Simulation summary

## IrCo (space group R-3m), +1.2% uniaxial strain along [11-20]
PET-OMat-S (machine-learned potential) results
elastic strain energy: 2.161 meV atom⁻¹
uniaxial normal stress (compression negative): 4.384 GPa

## Co2ZrSi2 (space group I4/mmm), -1% biaxial strain in the (001) plane
SevenNet-l3i5 (machine-learned potential) results
elastic strain energy: 2.096 meV atom⁻¹
average in-plane stress (tensile positive): -2.489 GPa

## tetragonal rutile tin dioxide, +3% (001) biaxial strain
PET-OMat-S (machine-learned potential) results
elastic strain energy: 17.02 meV atom⁻¹
average in-plane stress (tensile positive): 6.861 GPa

## InGaP2 (space group P3m1), -1.5% (0001) biaxial strain
GFN1-xTB (tight binding) results
elastic strain energy: 4.819 meV atom⁻¹
average in-plane stress (tensile positive): -2.173 GPa